Simulation summary

gas-phase proton-transfer reaction CuI + H2O2 → Cu(OOH) + HI | ωB97X-D3(BJ) | entropy of reaction at 298 K and 1 bar: 8.0 J/(mol K) | zero-point energy difference (products minus reactants): -15.2 kJ mol⁻¹
α-quartz SiO2 (P3_221, #154), copper at an interstitial site complexed with a substitutional carbon impurity at the oxygen site, charge +2, spin 1/2, about C1 symmetry, nucleus: O with 2 Si at 1.68 to 1.69 Å and 1 Cu at 1.86 Å, 2.54 Å from the atom with the most spin | HSE06 hybrid DFT (remark: may be spin-contaminated) | p-projected spin magnetization within the atom's PAW sphere: -0.020 electrons
Al (Fm-3m), solute Cu on the (111) surface, unreconstructed, with the B step (close-packed, with a triangular microfacet), on the vicinal (332) surface with terraces 13.1 Å wide, one Cu per 8.5 Å of step, relative to Cu in place of a top-layer Al atom in the terrace's middle | DFT (PBEsol) (remark: not checked against measurements) | relative energy of the solute on a step-edge Al lattice site: -0.17 eV | relative energy of the solute on a first-layer Al lattice site at the base of the step: 0.08 eV | site energy of the solute adsorbed at the step, with a bulk reservoir for the extra aluminum atom: 0.08 eV | site energy as a terrace adatom (extra Al atom referenced to the bulk): 1.02 eV
rutile TiO2 (P4_2/mnm, #136), substitutional iridium impurity at the titanium site, charge +1, spin 1, about D2h symmetry, nucleus: O with 3 Ti at 1.88 to 1.99 Å, 5.39 Å from the atom with the most spin, mean of 4 alike | DD-PBE0 on HSE06 geometries | ¹⁷O hyperfine coupling (A_xx + A_yy + A_zz)/3: -0.24 MHz | A_dip(¹⁷O) (A∥ = A_iso + 2A_dip): -0.39 MHz | atomic spin population (Voronoi partitioning): 0.005 electrons
Sb at the Σ5 (001) twist grain boundary in bcc Mo, one solute atom per 0.99 nm² | RPBE (remark: only its sign in r2SCAN was checked against measurements) | change in Griffith work of interfacial separation per solute atom (Rice-Wang, negative if embrittling), solute at the energetically preferred site on either fracture surface: -2.70 eV
gaseous MoCl(CO), name: carbonylchloromolybdenum | G0W0@ωB97X-D3(BJ)//ωB97X-D3(BJ) (remark: not checked against measurements) | negative of the energy of occupied level 7 relative to vacuum, counted from the highest, degenerate levels grouped: 15.8 eV | negative of the energy of occupied level 8 relative to vacuum, counted from the highest, degenerate levels grouped: 16.5 eV | negative of the energy of occupied level 9 relative to vacuum, counted from the highest, degenerate levels grouped: 16.6 eV | negative of the energy of occupied level 10 relative to vacuum, counted from the highest, degenerate levels grouped: 17.0 eV | negative of the energy of occupied level 11 relative to vacuum, counted from the highest, degenerate levels grouped: 19.9 eV | negative of the energy of occupied level 12 relative to vacuum, counted from the highest, degenerate levels grouped: 23.5 eV
the aqueous cleavage of the Sn-O bond of Sn(CH3)2(OH)-OSn(OH)2CH3 (a cluster model of a tin-oxo resist) by OH⁻, 3 further explicit waters, etchant at 1 mol/L, hydrolysis | ωB97M-V/SMD//B3LYP-D4 (remark: this method missed its lab check; rough, as its top isn't a saddle; the metal has fewer neighbors than in many solids, so may react far more easily than its film; the metal may hold too few waters; ωB97M-V's barriers on metals are below measured ones; forms with a further bridge, which can be much lower, were left out) | electronic part (gas phase) of the Gibbs activation barrier at 25 °C: 14.9 kJ mol⁻¹ | continuum solvation contribution to ΔG‡ at 25 °C: 10.3 kJ mol⁻¹ | zero-point energy contribution to the Gibbs free energy of activation at 25 °C: -5.6 kJ mol⁻¹ | thermal enthalpy contribution to ΔG‡ at 25 °C: 0.6 kJ mol⁻¹ | contribution of the entropy of activation to ΔG‡ at 25 °C (−TΔS‡): -4.2 kJ mol⁻¹
a-Ga-Zn-O (cation ratio Ga:Zn = 1:1), O atom (of a hydroxyl; neighbours Zn at 2.06 Å (which has 5 O), Zn at 2.08 Å (4 O), Ga at 2.09 Å (5 O); H at 0.974 Å; 0.97 Å from the defect) at interstitial H (charge -1; as a hydroxyl; nearest metals Zn at 2.5 Å, Ga at 2.6 Å, Ga at 2.6 Å, Zn at 2.7 Å and Zn at 2.9 Å) | LAK ΔSCF on r2SCAN geometries (remark: a learned potential made the glass; metals trap two of the electrons; without the cell's charged background, about 0.2 eV higher per unit of positive charge) | O 1s XPS binding energy shift vs. the mean over O atoms in the defect-free film: 0.83 eV
aqueous-phase reaction between SiF3(CH2CH3) and HF forming CH3(CH3) and SiF4, un-ionized molecules at 1 M in pure water, without explicit solvation | r2SCAN-D4/SMD//B3LYP-D4 (remark: checked against only a few measurements; the continuum hydrates HF too weakly) | ΔG at 25 °C: -109.9 kJ mol⁻¹
clean InP(110) surface, etch step (*P)2(*PBr)InBr → the surface without it + InBr(g) (InBr leaving; once the site has reacted with 1 Br2), surface unit cell of 1.47 nm² | rev-vdW-DF2//r2SCAN+rVV10 (remark: not checked against measurements; a lower path may exist; a spin crossing wasn't calculated) | reaction barrier: 2.14 eV | E_a,overall (largest rise from any state to a later one, incl. desorption): 2.14 eV
amorphous In-Ga-Zn oxide (In:Ga:Zn = 1:1:2), Zn atom (bonded to 4 O; 2.90 Å from the defect) at interstitial H (charge +1; as a hydroxyl; nearest metals Ga at 2.5 Å, In at 2.7 Å, Zn at 2.7 Å, Zn at 2.7 Å and Zn at 2.9 Å) | r2SCAN meta-GGA (remark: not checked against measurements; a learned potential made the glass; without the cell's charged background, about 0.2 eV higher per unit of positive charge; with the core hole its sign may differ) | initial-state Zn 1s core-level shift (CLS) from the mean Zn binding energy in the defect-free film: -0.07 eV | initial-state contribution to the Zn 1s binding energy shift, referenced to the same atom with no defect present: 0.09 eV
As1 Ga1, substitutional nitrogen impurity at the arsenic site complexed with a gallium-on-arsenic antisite, charge -2, Cs symmetry, local vibrational mode: the 3rd highest of 3 | PBEsol at r2SCAN's lattice | harmonic vibrational frequency (64-site supercell, single k-point): 405 cm^-1
rutile SnO2, substitutional palladium impurity at the tin site, charge +1, spin 1/2, about C2v symmetry, nucleus: Sn with 6 O at 2.02 to 2.27 Å, 2.27 Å from the atom with the most spin, mean of 2 alike | r2SCAN on HSE06 geometries (remark: the isotropic part lacks core polarization) | a_iso(¹¹⁹Sn): 70.0 MHz | ¹¹⁹Sn dipolar hyperfine coupling T (A∥ = a_iso + 2T): 3.35 MHz
hexagonal La2O3, substitutional iron impurity at the lanthanum site, charge +1, spin 3, about Cs symmetry, nucleus: O with 1 Fe at 1.91 Å and 3 La at 2.50 to 2.62 Å, 1.91 Å from the atom with the most spin | PBEsol on HSE06 geometries (remark: not a gapped ground state in this method) | ¹⁷O hyperfine coupling (A_xx + A_yy + A_zz)/3: -5.95 MHz | A_dip(¹⁷O) (A∥ = A_iso + 2A_dip): -0.78 MHz | ¹⁷O quadrupole coupling constant: -1.56 MHz | atomic spin population (Voronoi partitioning): 0.233 electrons
amorphous In-Ga-Zn oxide (In:Ga:Zn = 2:3:1), O atom (bonded to 2 In, 1 Ga and 1 Zn; 3.04 Å from the defect) at an O vacancy holding one H (charge -1; as H on metal; the missing O was bonded to 2 In, 1 Ga and 1 Zn; nearest metals In at 1.7 Å, Zn at 2.2 Å, Ga at 2.3 Å, In at 3.1 Å and Ga at 3.4 Å) | r2SCAN meta-GGA (remark: not checked against measurements; a learned potential made the glass; it may ionize in a larger cell; metals trap two of the electrons, and in HSE06 such forms are almost never as stable as charge +1; without the cell's charged background, about 0.2 eV higher per unit of positive charge; with the core hole its sign may differ) | initial-state O 1s core-level shift (CLS) from the mean O binding energy in the defect-free film: -0.04 eV | initial-state contribution to the O 1s binding energy shift, referenced to the same atom with no defect present: 0.10 eV
quartz-type GeO2, germanium monovacancy, spin magnetic moments of 0 and 1 μB in charge states -2 and -3, respectively, metastable in charge state -2 | DD-r2SCAN (remark: a lower electronic state was found; one charge is never the lowest (negative U); an unsure charge correction; from an extrapolated curve; such values missed their lab check) | lattice relaxation energy in charge state -3, starting from the relaxed structure of charge state -2: 1.35 eV
bare cubic TaN(100), distorted, C atom (bonded to 3 H and C; one of 3 alike) of intact adsorbed GaEt3, coverage 0.65 per nm² | RPBE ΔSCF on r2SCAN+rVV10 geometries (remark: its lab check passed, but had no case like this; the thin slab distorts; the surface is metastable, as it has a lower form; the slab is probably too thin, so it may be 0.4 eV off) | C 1s core-level binding energy (CLBE, Fermi-level reference, aligned to one measured peak): 285.44 eV
a bilayer of PtSSe (Se-Pt-S from the bottom) on GaS in AbbA AbC stacking, sites lettered from the bottom, anions in capitals, strained to a common lattice | r2SCAN+rVV10 (remark: not checked against measurements) | interlayer sliding energy relative to the AbbA BcA registry: 65.13 meV per unit cell | interlayer distance between facing atomic planes: 3.862 Å | potential step (top vacuum minus bottom vacuum): -778.9 mV
beta-Ga2O3 (010) (clean surface), Si atom (bonded to 3 C and Cl) of intact adsorbed SiMe3Cl, adsorption density 0.73 nm⁻² | HSE06 ΔSCF on r2SCAN+rVV10 geometries (remark: not checked against measurements; the surface is metastable, as it has a lower form; at best metastable, as a reacted form is lower) | Si 2p3/2 photoelectron line shift in binding energy, with Si coordinated to 3 C and one Cl in TMCS vapor set to zero: 0.79 eV
fluorinated monoclinic-HfO2(001) slab with 7.6 bridging F atoms/nm², recoil ejection of Hf from the surface, kick 50° from the outward normal at a random open azimuth to the Hf atom, which has 4 Hf-O and 2 Hf-F bonds to the surface and lies 1.13 Å below the highest atom, 1.06 nm² cell at 0 K, one trajectory after a recoil of 36.23 eV, the departing fragment being the kicked atoms with any ligands that hung on them, less any that have broken away | r2SCAN molecular dynamics (remark: may be off, as the trajectory didn't conserve energy well) | force pulling the departing fragment back at t = 13.06 fs: -0.21 eV/Å | force pulling the departing fragment back at t = 25.58 fs: 2.86 eV/Å | force pulling the departing fragment back at t = 39.04 fs: 5.37 eV/Å | force pulling the departing fragment back at t = 53.55 fs: 4.03 eV/Å | force pulling the departing fragment back at t = 71.32 fs: 6.70 eV/Å | force pulling the departing fragment back at t = 92.56 fs: 3.24 eV/Å
bare Rh(111), Cl atom (in Cl3MoO; bonded to Mo, and to Rh of the surface; one of 2 alike) of the adsorbed product of the step MoOCl4 → MoOCl3* + Cl*, coverage 1.01 per nm² | RPBE ΔSCF on r2SCAN+rVV10 geometries (remark: its lab check passed, but had no case like this; the product may have lower forms) | Cl 2p3/2 core-level binding energy (CLBE, Fermi-level reference, aligned to one measured peak): 198.48 eV
MoF6* + SiCl3* → MoF5* + SiCl3F* over the Si-terminated (10-11) surface of the hexagonal polymorph of MoSi2 | rev-vdW-DF2 (remark: this method puts whole depositions too far uphill; the surface itself rearranges) | surface reaction energy ΔE, each adsorbate in its own cell: -0.67 eV
bare (-111) surface of monoclinic ZrO2, Cl atom (in Cl5W; bonded to W; Cl-W 2.27 Å; one of 2 alike) of reacted WCl6 (split into Cl5W (on O and Zr) and Cl (on Zr)), adsorption density 0.75 nm⁻² | PBEsol ΔSCF on r2SCAN+rVV10 geometries (remark: its lab check passed, but had no case like this; other products may be lower; less sure, as electrons probably drifted into a level that the hole pulls down) | Cl 2p3/2 BE (vs. E_vac of the adsorbate-free surface, one-point calibration to experiment): 204.58 eV
clean MgO(100), one impact of a neutral 15 eV Ar atom, incident along the normal, aimed at a point 0.1 Å from the middle of the widest gap between the top atoms, on a line that passes 1.40 Å from O at the top and 1.45 Å from Mg at the top, slab at 0 K, depths below the host's highest atom, negative above it | r2SCAN molecular dynamics (remark: one trajectory, not a mean) | distance from the impinging particle to its closest neighbor after 1.3 fs of simulation time: 4.04 Å | distance from the impinging particle to its closest neighbor after 8.9 fs of simulation time: 3.44 Å | distance from the impinging particle to its closest neighbor after 16.6 fs of simulation time: 2.86 Å | distance from the impinging particle to its closest neighbor after 24.4 fs of simulation time: 2.34 Å | distance from the impinging particle to its closest neighbor after 33.3 fs of simulation time: 1.96 Å | distance from the impinging particle to its closest neighbor after 35.6 fs of simulation time: 1.92 Å
tetragonal P42/nmc ZrO2 co-doped with La on 3.12% of cation sites and H on 1.56% of anion sites, fully relaxed Zr31LaO63H supercell, one special quasi-random structure | r2SCAN+rVV10 (remark: this method missed its lab check; functionals disagree widely) | average low-frequency dielectric constant at constant strain: 57.5 | lowest principal static κ at fixed strain: 18.7 | intermediate principal static dielectric constant at constant strain: 68.2 | highest principal static k value at fixed strain: 85.6
the reaction SiH2Cl2* → SiHCl2* + H* on Si-terminated C54-TiSi2(111) precovered with 3.7 N(CH3)2 per nm², 1.36 nm² cell | rev-vdW-DF2 (remark: this method missed its lab check on clean surfaces' barriers; the layer rearranges into a higher form than its reference, and a lower one may exist; any barrier to entering the layer is left out) | E_TS relative to the gas-phase reactant: 0.02 eV
surface step WBr_ads → W_ads + Br_ads on tetragonal WSi2(112) (Si-terminated) with 14.5 Si per nm² preadsorbed, 1.24 nm² surface supercell | harmonic transition-state theory on rev-vdW-DF2 (remark: this method missed its lab check on clean surfaces' barriers; an adsorbed state may be short-lived; the barrier may be too high, as the path starts above the reactants' lowest state; the search may have missed a lower arrangement of the layer) | base-10 logarithm of the per-site reverse rate constant in s⁻¹ at 300 °C and unit coverages: 4.9
a-In-Ga-O (cation ratio In:Ga = 2:1), O atom (bonded to 2 In and 1 Ga; 3.43 Å from the defect) at an O vacancy (charge +2; the missing O was bonded to 3 Ga; nearest metals Ga at 2.2 Å, Ga at 2.5 Å, Ga at 2.6 Å, Ga at 2.8 Å and Ga at 3.1 Å) | r2SCAN meta-GGA (remark: not checked against measurements; a learned potential made the glass; the structure isn't a minimum in HSE06; without the cell's charged background, about 0.2 eV higher per unit of positive charge; with the core hole its sign may differ) | initial-state O 1s core-level shift (CLS) from the mean O binding energy in the defect-free film: -0.08 eV | initial-state contribution to the O 1s binding energy shift, referenced to the same atom with no defect present: 0.17 eV
alpha-Al2O3 (R-3c), interstitial Pt, net spin 1 μB at charge +3 and 0 μB at charge +2 | HSE06 hybrid DFT (remark: the same atoms are lower as another defect) | ε(3+/2+) − E_v: 2.73 eV | E_c − ε(3+/2+): 5.38 eV
Ga1 In1 O4 Zn1 (P2/m, #10), substitutional nitrogen impurity at the oxygen site complexed with a substitutional nitrogen impurity at the oxygen site, Ga and Zn ordered in rows, charge +2, spin 1, on the O site with 2 Ga and 2 Zn at a mean 1.99 Å and the O site with 3 In and 1 Zn at a mean 2.12 Å, about C1 symmetry, nucleus: O with 2 Ga at 1.85 to 2.13 Å and 2 Zn at 2.03 to 2.04 Å, 4.04 Å from the atom with the most spin | r2SCAN on HSE06 geometries (remark: the ground state is unsure) | ¹⁷O quadrupole coupling constant: -2.66 MHz | atomic spin population (Voronoi partitioning): 0.014 electrons
gaseous Y(OH)(OiPr), name: hydroxo(isopropoxo)yttrium | ωB97M-V//ωB97X-D3(BJ) (remark: not checked against measurements) | first adiabatic ionization energy: 5.42 eV
InAlP2 (P-4m2) with C on 1.56% of the P sites (3.4×10²⁰ cm⁻³), ordered alloy, periodic array of neutral dopants, at the undoped r2SCAN lattice, no spin-orbit coupling | TASK on r2SCAN geometries (remark: not checked against measurements) | zone-folding-corrected Fermi velocity ratio v_F(doped)/v_F(undoped band): 0.98 | spectral weight of the unfolded band at the Fermi surface: 97 % | proportion of the band's wavefunction weight on C sites at E = E_F: 1.9 % | replaced-atom character of the undoped band at the Fermi surface: 1.2 %